First-principles data

Ag4CdO5 (#87) | r²SCAN | magnetization M: 0.00 μB/atom
YHf2N2 (R-3m) | r²SCAN | magnetization M: 0.00 μB/atom
CaNdAlO4 (#107) | r²SCAN (remark: 4f moments left out) | magnetization M: 0.00 μB/atom
NaMg4Ta4WRu2 (P4/mmm) | r²SCAN | magnetization M: 0.00 μB/atom
TlFe(CO3)(SeO3) (#146) | r2SCAN+U+rVV10 | magnetization M: 0.00 μB/atom
TaMoTe (P4/nmm) | optB86b-vdW | magnetization M: 0.00 μB/atom
HgScO2 (#12) | HSE | magnetization M: 0.00 μB/atom
Cu2GaAlO4 (Pc) | HSE | magnetization M: 0.00 μB/atom
Ni3CuC (#221) | r²SCAN | magnetization M: 0.18 μB/atom
Cs2MgSiS4 (#15) | HSE | magnetization M: 0.00 μB/atom
CoNiRhZn (#216) | r²SCAN | magnetization M: 0.75 μB/atom
β-tellurium dioxide | HSE | magnetization M: 0.00 μB/atom
LiMg7Mo16O32 (#1) | r2SCAN+U | magnetization M: 0.02 μB/atom
Cs3Sc8Th3Se16 (P3m1) | GGA-PBEsol | magnetization M: 0.00 μB/atom
Ba3VSe5 (#193) | r2SCAN+rVV10 (remark: the magnetic order is undecided) | magnetization M: 0.26 μB/atom
RbScO2 (#33) | r²SCAN | magnetization M: 0.00 μB/atom
PdHfS2 (#156) | r2SCAN+rVV10 | magnetization M: 0.00 μB/atom
PtAu2 (#164) | r²SCAN | magnetization M: 0.00 μB/atom
potassium diselenide (#189) | r2SCAN+rVV10 | magnetization M: 0.00 μB/atom
Nd5B4C4S5 (#64) | r2SCAN+rVV10 (remark: 4f moments left out) | magnetization M: 0.00 μB/atom
Ag2CdGeS4 (#33) | r²SCAN | magnetization M: 0.00 μB/atom
B4As3P (#26) | r²SCAN | magnetization M: 0.00 μB/atom
CrRu12Ge10As (#143) | r2SCANh | magnetization M: 0.00 μB/atom
KGd3O2NI3 (C2/m) | HSEsol | magnetization M: 0.00 μB/atom